DFT results

Compound  Space group  System  Functional  Remark  Result
Rh  Fm-3m  free-standing 0.56 nm diameter [111] nanowire, 12 atoms per repeat  PBEsol on rescaled r2SCAN geometries  this method missed its lab check on elements' work functions  work function 4.54 eV
one Rh adatom on free-standing graphene with an isolated C vacancy at a biaxial tensile strain of 6%  -  adsorption geometry, 71-atom sheet under periodic boundary conditions  r2SCAN+rVV10  -  E_vac − EF on the atom's side 4.49 eV
NTi  Fm-3m  free-standing (100) slab, 0.64 nm thick,, 3 layers of atoms, upper face decorated with ordered fluorine adatoms at an areal density of 5.6 nm⁻²  DFT-r2SCAN  this method missed its lab check on elements' work functions  average work function of the top and bottom surfaces 4.12 eV
pseudomorphic V on fcc Co(111)  -  1 monolayer  r2SCAN+rVV10  -  work function Φ 5.39 eV; shortest distance between the first layer and substrate Co atoms 2.60 Å; q_Bader per atom (first layer) 0.23 e; top-layer spin magnetic moment per atom (Hirshfeld, absolute value) 0.53 μ_B; εd − EF (top layer) 0.61 eV